Calculated properties

With rev-vdW-DF2 with spin-orbit coupling, we obtain for a 5-layer stack of BN in Ab Bc Ca Bc Cb stacking (sites lettered from the bottom, anions in capitals) (remark: not checked against measurements) a VBM energy at K with the top-side vacuum level set to zero of -5.901 eV, a layer-resolved VBM weight (layer 1, numbered bottom to top) of 100 %, a layer-resolved VBM weight (layer 2, numbered bottom to top) of 0.00 %, a layer-resolved VBM weight (layer 3, numbered bottom to top) of 0.00 %, a layer-resolved VBM weight (layer 4, numbered bottom to top) of 0.00 % and a layer-resolved VBM weight (layer 5, numbered bottom to top) of 0.00 %.